{"compound": "amorphous mixed oxide of indium, gallium and zinc in the atomic proportions 3:1:2", "system": "O atom (bonded to 2 In and 2 Zn; 2.52 Å from the defect) at an O vacancy (charge +2; the missing O was bonded to 3 In and 1 Zn; nearest metals In at 2.4 Å, In at 2.5 Å, In at 2.6 Å, Zn at 2.8 Å and In at 3.5 Å)", "method": "LAK on r²SCAN geometries", "remark": "such values missed their lab check; a learned potential made the glass", "C_Q(¹⁷O) [MHz]": -2.29}
{"compound": "H at the (10-11)[1-210] symmetric tilt grain boundary in hcp Ru", "system": "most stable site, one solute atom per 0.66 nm²", "method": "r2SCAN meta-GGA", "d_min(H-Ru) at the H solute [angstrom]": 1.92, "Bader charge of the H solute [e]": -0.23, "V_Voronoi of the H solute [Å3]": 7.7}
{"compound": "amorphous In-Ga-O with In:Ga = 3:1", "system": "O atom (bonded to 3 Ga; 3.00 Å from the defect) at an O vacancy holding one H (charge +1; as H on metal; the missing O was bonded to 1 In and 2 Ga; nearest metals Ga at 1.7 Å, In at 2.2 Å, Ga at 2.4 Å, Ga at 2.7 Å and Ga at 3.5 Å)", "method": "r2SCAN meta-GGA", "remark": "not checked against measurements; a learned potential made the glass; without the cell's charged background, about 0.2 eV higher per unit of positive charge; with the core hole its sign may differ", "initial-state O 1s core-level binding energy shift relative to the O average in the defect-free film [eV]": 0.40, "O 1s binding energy shift without final-state effects, relative to the same atom in the absence of the defect [eV]": 0.10}
{"compound": "gas-phase dissociative electron attachment e⁻ + toluene → Ph⁻ + CH3", "method": "B2GP-PLYP-D3(BJ)//ωB97X-D3(BJ)", "remark": "not checked against measurements", "0 K thermochemical threshold energy [eV]": 3.29}
{"compound": "gaseous Au(CO)", "system": "name: carbonylgold", "method": "ωB97M-V without VV10//ωB97X-D3(BJ)", "permanent electric dipole moment [D]": 1.04}
{"compound": "cubic Al", "space_group": "Fm-3m", "system": "isolated [110] wire in vacuum, 1.47 nm in diameter,, 30 atoms per repeat, 300 K, current along the wire", "method": "PBEsol on rescaled r²SCAN geometries", "remark": "not checked against measurements", "G_ball [G₀]": 22.1, "ballistic conductance per unit cross-sectional area [×10¹⁵ S/m²]": 1.00, "ballistic conductance per unit area normalised by its bulk value": 0.687, "CRTA conductivity divided by the bulk value at identical τ": 0.561}
{"compound": "polar orthorhombic (Pca21) Hf0.5Zr0.5O2 with Ga on 6.25% of the cation sites and compensating vacancies on 1.56% of the O sites", "system": "clamped to the polar phase's (001) plane at +1% biaxial strain, in its own lowest orientation, one quasi-random Hf15Zr15Ga2O63 cell", "method": "r2SCAN meta-GGA", "remark": "not checked against measurements", "shortest edge length of the pseudo-cubic unit cell [angstrom]": 5.017, "intermediate-length cell edge in the pseudocubic setting [angstrom]": 5.089, "pseudocubic long-axis length [angstrom]": 5.316}
{"compound": "wurtzite-structure GaN containing 4.17 at.% beryllium and 4.17 at.% tin relative to total cations", "system": "stress-free, one quasi-random Ga44Be2Sn2N48 cell, single domain", "method": "DFT-LDA", "remark": "not checked against measurements", "elastic constant C11 [GPa]": 359, "elastic constant C12 [GPa]": 135, "elastic constant C13 [GPa]": 99, "elastic constant C33 [GPa]": 400, "elastic constant C44 [GPa]": 95}
{"compound": "gas-phase reaction [Ga(NEt2)]2 → 2 Ga(NEt2)", "method": "ωB97M(2)//PBE0-D3(BJ)", "remark": "not checked against measurements", "Δ_dissH(298 K) [kJ/mol]": 79.9}
{"compound": "wurtzite-structure GaN containing 12.5 at.% zinc and 12.5 at.% titanium relative to total cations", "system": "stress-free, one quasi-random Ga36Zn6Ti6N48 cell", "method": "HSE06 hybrid DFT", "remark": "not checked against measurements", "longitudinal bulk acoustic wave velocity along the c axis, open circuit [km s⁻¹]": 7.65}
{"compound": "gaseous SiH2BrI", "system": "name: bromoiodosilane", "method": "CCSD(T)//ωB97X-D3(BJ)", "remark": "not checked against measurements", "adiabatic electron affinity [eV]": 0.90, "anion VDE [eV]": 2.48}
{"compound": "cubic BN", "system": "Ga-on-B substitution (Ga_B), neutral, 1e20 defects/cm³", "method": "PBEsol (partly with r²SCAN force constants) + T-matrix and Boltzmann transport", "remark": "the same calculation in r2SCAN missed its lab check", "mean phonon-defect scattering rate at 3 THz (mass perturbation only) [ns⁻¹]": 0.66, "mean phonon-defect scattering rate at 4 THz (mass perturbation only) [ns⁻¹]": 2.6, "mean phonon-defect scattering rate at 6 THz (mass perturbation only) [ns⁻¹]": 32, "mean phonon-defect scattering rate at 8 THz (mass perturbation only) [ns⁻¹]": 400, "mean phonon-defect scattering rate at 12 THz (mass perturbation only) [ns⁻¹]": 100, "mean phonon-defect scattering rate at 16 THz (mass perturbation only) [ns⁻¹]": 67}
{"compound": "α-cristobalite SiO2(101) with 4.9 single silanols per nm²", "system": "etch step (*O)3SiH + HCl(g) → (*O)2SiHCl + *OH (HCl breaking the Si-O back bond), 1.63 nm² cell", "method": "r²SCAN+rVV10", "remark": "this method missed its lab check on barriers", "energy barrier from the adsorbed reactants to the transition state [eV]": 1.51, "ΔE‡ measured from the separated reactants [eV]": 1.01, "ΔE‡_rev [eV]": 0.40}
{"compound": "wurtzite Al0.67Sc0.33N with La on 16.7% of the cation sites", "system": "(0001) film at 0% biaxial strain, one quasi-random Al24Sc16La8N48 cell, lowest unconstrained path found for polarization reversal in 48 formula units", "method": "DFT-LDA", "remark": "not checked against measurements", "energy barrier for polarization reversal [meV per formula unit]": 34.6}
{"compound": "amorphous mixed oxide of indium, gallium and zinc in the atomic proportions 3:1:1", "system": "Ga atom (neighbours O at 1.87, 1.90, 1.92 and 2.02 Å; H at 1.67 Å; nearest metal Zn at 2.92 Å; 1.68 Å from the defect) at an O vacancy holding one H (charge +1; as H on metal; the missing O was bonded to 3 In and 1 Ga; nearest metals Ga at 1.7 Å, In at 2.3 Å, In at 2.6 Å, In at 2.7 Å and In at 3.3 Å)", "method": "r2SCAN meta-GGA", "remark": "not checked against measurements; a learned potential made the glass; without the cell's charged background, about 0.2 eV higher per unit of positive charge; with the core hole its sign may differ", "initial-state Ga 1s core-level binding energy shift relative to the Ga average in the defect-free film [eV]": 0.12, "Ga 1s binding energy shift without final-state effects, relative to the same atom in the absence of the defect [eV]": 0.06}
{"compound": "the gas-phase reaction Zn(MeCp)2 → Zn(MeCp) + MeCp", "method": "PBE0-D3(BJ)", "remark": "not checked against measurements", "bond dissociation energy at 298 K (as an enthalpy) [kJ/mol]": 234.2, "entropy of reaction, ΔS_rxn (T = 298 K, P = 1 bar) [J/(mol K)]": 185}
{"compound": "Si2N2O", "system": "PKA on the O sublattice, sinoite structure, axes c < b < a, bonded to 2 Si, 200-atom cell at 0 K, kicked along [0.31 -1 -0.4], 80° from pointing at a bonded neighbour, on a line that passes 0.8 Å from the N atom 4.1 Å ahead", "method": "r²SCAN molecular dynamics", "maximum excursion d_max of the primary knock-on atom (PKA) following a recoil of 11.9 eV [angstrom]": 2.09, "maximum excursion d_max of the primary knock-on atom (PKA) following a recoil of 13.1 eV [angstrom]": 3.74, "maximum excursion d_max of the primary knock-on atom (PKA) following a recoil of 14.3 eV [angstrom]": 3.59}
{"compound": "B2H6 adsorbed on AlN(0001), with NH2 on three in four of the top Al atoms and NH3 on the rest", "system": "coverage 1.00 per nm², intact", "method": "ωB97M-V//r²SCAN+rVV10", "remark": "not checked against measurements; the slab has an unscreened polarization field", "binding energy to the surface (negative if bound) [eV]": -0.29}
{"compound": "isolated neutral N–Sc atom pair", "system": "lowest electronic state found, relative to the separate atoms", "method": "scalar-relativistic PBE0", "remark": "not checked against measurements", "interaction energy at a separation of 0.35 Å [eV]": 942.1, "interaction energy at a separation of 0.4 Å [eV]": 683.2, "interaction energy at a separation of 0.45 Å [eV]": 510.7, "interaction energy at a separation of 0.6 Å [eV]": 215.3, "interaction energy at a separation of 0.7 Å [eV]": 118.4, "interaction energy at a separation of 0.8 Å [eV]": 64.51}
{"compound": "low-density a-InGaZnO4 (ρ = 4.75 g/cm³)", "system": "In atom (bonded to 4 O at 2.04 to 2.14 Å), defect-free, quenched sample 4", "method": "r2SCAN meta-GGA", "remark": "such values missed their lab check, which had only other elements; a learned potential made the glass", "C_Q(¹¹⁵In) [MHz]": 194, "electric-field-gradient (EFG) asymmetry η": 0.38}
{"compound": "C at the Σ9 (114)[1-10] symmetric tilt grain boundary in bcc Mo", "system": "interstitial, 1.19 solute atoms per nm²", "method": "PBEsol + Landauer transport", "remark": "the same calculation in r2SCAN missed its lab check on pure metals' clean boundaries", "solute-induced increase in specific grain boundary resistance [fΩ m²]": -0.013, "resistance–area product (RA) [fΩ m²]": 0.828, "mean electron reflectivity [%]": 51.3, "Landauer–Büttiker conductance per unit area [×10¹⁵ S/m²]": 0.6190}
{"compound": "orthorhombic ScNiSn", "space_group": "Pnma", "system": "r2SCAN structure, axes b < a < c", "method": "LAK", "v_F (Fermi-surface average) [×10⁵ m/s]": 4.86}
{"compound": "clean Cu(111) surface", "system": "reaction C2H5* + H2 → C2H6 + H* at a full inhibitor layer of iodoethane (bound by EtI → C2H5* + I*; 2.7 per nm²), 1.48 nm² cell", "method": "optB88-vdW//r²SCAN+rVV10", "remark": "r2SCAN+rVV10 missed its lab check on layers' densities and losses", "E_a from the adsorbed state [eV]": 0.85, "transition-state energy referenced to the reactants at infinite separation [eV]": 0.78, "largest E_a from a path minimum [eV]": 0.61, "final-state energy with products adsorbed, relative to reactants at infinite separation [eV]": -1.32, "reaction energy from the separated reactants to the separated products [eV]": -0.91, "by-product desorption energy [eV]": 0.40}
{"compound": "amorphous mixed oxide of indium, gallium and zinc in the atomic proportions 1:1:4", "system": "O atom (bonded to 4 Zn at 1.94 to 2.05 Å), defect-free, quenched sample 4", "method": "r²SCAN with semicore states", "remark": "such values missed their lab check; a learned potential made the glass", "C_Q(¹⁷O) [MHz]": 3.82}